First-principles data

optB88-vdW//rev-vdW-DF2 run on step in which adsorbed C2H2 and adsorbed O react to give adsorbed CHC and adsorbed OH on Mo(110) (remark: the same calculation in rev-vdW-DF2 missed its lab check) finished: activation barrier from reactants adsorbed at infinite separation = 1.82 eV
RPBE//rev-vdW-DF2 run on reaction Rh(MeCp)(chd)* + O* → Rh(cyclo[CH2CHCHCHCHCH])(MeCp)* + OH* on Rh(211), chd: 1,3-cyclohexadiene finished: activation barrier from reactants adsorbed at infinite separation = 0.87 eV
rev-vdW-DF2 run on reaction Ru(chd)(CO)3* + O* → Ru(cyclo[CH2CHCHCHCHCH])(CO)3* + OH* on Ru(0001), chd: 1,3-cyclohexadiene (remark: this method missed its lab check) finished: activation barrier from reactants adsorbed at infinite separation = 1.74 eV
RPBE//rev-vdW-DF2 run on reaction of adsorbed cyclo[CH(O)CHCHCHCHCH] with adsorbed O to adsorbed cyclo[CCHCH(O)CHCHCH] and OH on Ir(211) finished: activation barrier from reactants adsorbed at infinite separation = 1.84 eV